## Sc₃CoGa₃Ge₂ (space group P6̄2m, no. 189), -0.75% strain applied along the [11̄00] axis
r2SCAN meta-GGA results
volume: 16.6 Å³ per atom

## NbRuN (space group P4/nmm, no. 129)
r²SCAN+rVV10 results
volume: 12.1 Å³ per atom

## VRhTe (space group F4̄3m, no. 216)
GGA-PBEsol results
volume: 18.6 Å³ per atom

## TaZrSTe₃ (space group P3m1, no. 156)
vdW-DF3-opt2 results
volume: 26.0 Å³ per atom

## RbCrTeO₆ (space group P312, no. 149), under 15 GPa pressure
GGA-PBEsol results
volume: 12.4 Å³ per atom

## MgFePd₆ (space group P4/mmm, no. 123), biaxially strained by +2% in the (001) plane
GGA-PBEsol results
volume: 14.6 Å³ per atom

## CuAgB₂Se₄ (space group I4̄, no. 82), biaxially strained by +1.5% in the (001) plane
DFT-LDA results
volume: 17.4 Å³ per atom

## Fe3Co4Ga2 (space group P-3m1)
HSE06 hybrid DFT results
volume: 12.2 Å³ per atom